Calculated properties

Ti5Co (P63/mmc); MEAM (force field) (remark: doubtful: it relaxed to a cell whose proportions differ from the given one's by over 8%); C44 54.93 GPa; Poisson's ratio (Hill) 0.295; polycrystalline P-wave velocity 6.242 km/s; v_t (polycrystal) 3.364 km/s; Debye temperature derived from elastic moduli 442.6 K
Ta3RuSe8 (Cm), neutral ruthenium-on-selenium antisite defect (Ru_{Se}) (site 1 of 4), 24 atoms per supercell, pure elements as reference; PET-OMAD-S (machine-learned potential) (remark: doubtful: it includes the strain energy of another functional's geometry); E_f 3.88 eV
chernovite (YAsO4); LDA; average electron effective mass 0.48 m₀
GeSi3 (P3m1), Sn substituting for Si (site 3 of 6), 1 in 24; PBEsol; calculated occupied-unoccupied gap 0.161 eV; calculated largest spacing between adjacent energy levels near the Fermi level 0.208 eV
WPd4 (I4/m), (001) surface plane, 9.6 Å thick layer; HISS+SOC; density of states within about 0.2 eV of the Fermi energy 0.524 states/eV per atom
Sr3In4Al2 (C2/m), (010) surface plane, 7.3 Å thick layer; r2SCAN+D3(BJ)-ATM; surface energy γ 0.89 J/m²
CuAlSeTe (Cc), (010) surface plane, 16.3 Å thick layer; HISS; calculated band gap E_g 2.46 eV
HfPdNiAl (P-6m2), (11-20) surface plane, 4.1 Å thick layer; r2SCAN; density of states within about 0.2 eV of the Fermi energy 0.724 states/eV per atom
Cu4Zn4Al (I4/mmm); r2SCAN; atomic volume 12.8 Å³/atom
InGa4Bi (P6/mmm), (11-20) surface plane, 7.1 Å thick layer; PBEsol; average distance from each atom to its closest neighbor 2.855 Å; separation of the film's two opposite outermost atomic planes 4.976 Å; minimum interatomic distance 2.685 Å
Cu2Sn3 (P63/mmc); PET-OMat-S (machine-learned potential); E_form -0.01 eV per atom
LiVN2 (I-42d), titanium incorporated on the vanadium sublattice (Ti_{V}), 1/10 substitution; AM05 (remark: doubtful); net μ_spin per cell 0.023 μB; largest atomic spin magnetic moment 0.001 μB
beta-NaFeO2-type MgSiN2; PBEsol+SOC; calculated largest spacing between adjacent energy levels near the Fermi level 4.110 eV; calculated occupied-unoccupied gap 4.110 eV; vs experiment: band gap 5.6 eV (X-ray emission and absorption)
IrCoNi2Al4 (I4mm), (100) surface, 10.0 Å film; PET-OMat-S (machine-learned potential); surface energy γ 1.73 J/m²
Pd2AuZn, (110) surface slab, thickness ~9 Å, Mg replacing the outermost Au atoms; PBEsol; average distance from each atom to its closest neighbor 2.628 Å; separation of the outermost nuclei along the surface normal 7.260 Å; nearest-neighbor distance between a substituted site and the rest of the film 2.701 Å
Ir3RhCo4 (R3m), (11-20) surface, 4.0 Å film; r2SCAN (remark: doubtful); density of states within about 0.2 eV of the Fermi energy 0.959 states/eV per atom; spin polarisation near the Fermi level -27.64 %; largest atomic spin magnetic moment 2.134 μB